FeLa₃O₆ (space group No. 36)
functional: PBEsol
unit-cell parameter a: 9.314 Å
length of lattice vector b: 11.72 Å
c: 5.648 Å

Al₂CuHf (space group No. 123)
functional: r2SCAN
unit-cell parameter a: 4.006 Å
c: 3.947 Å

MnPbMg₂O₆ (space group No. 146)
functional: PBEsol
unit-cell parameter a: 5.185 Å
c: 13.87 Å
mass density: 6.276 g cm⁻³
average distance from each atom to its closest neighbor: 1.956 Å
average nearest-neighbor distance around Mg (CN = 6): 2.088 Å

AgPd₂Ti₂ (space group No. 127)
functional: r2SCAN
unit-cell parameter a: 7.410 Å
c: 2.973 Å
mass density: 8.472 g cm⁻³
average distance from each atom to its closest neighbor: 2.646 Å
shortest interatomic distance: 2.583 Å

β-lead dioxide, W_Pb, 1/8 substitution
functional: r2SCAN
unit-cell parameter a: 4.981 Å
c: 3.416 Å
average distance from the dopant site to its 6 nearest neighbors: 1.941 Å
change in cell volume per atom: 0.172 %

SrNiH6 (space group R-3m)
functional: HSE06
unit-cell parameter a: 4.702 Å
c: 11.83 Å
mass density: 3.350 g cm⁻³
average distance from each atom to its closest neighbor: 1.625 Å
shortest interatomic distance: 1.483 Å

rhombohedral antimony telluride, Cr_Sb, 1/14 substitution
functional: r2SCAN+D3(BJ)
unit-cell parameter a: 4.255 Å
c: 30.87 Å
average distance from the dopant site to its 6 nearest neighbors: 2.809 Å
change in cell volume per atom: -1.356 %

tantalum tetratelluride (space group No. 15), Ni_Ta, 1/6 substitution
functional: r2SCAN
unit-cell parameter a: 9.454 Å
length of lattice vector b: 9.385 Å
c: 6.934 Å
average distance from the dopant site to its 8 nearest neighbors: 2.922 Å
change in cell volume per atom: 1.271 %